mBEEF gives InMnVF₆ (P312, #149) a highest spin moment of any atom of 4.609 μ_B.

WC gives BaSn₂Te₃ (P3̄m1, #164) (P3m1 atomic arrangement with 17% mixed pairs) a calculated energy band gap of 0.42 eV.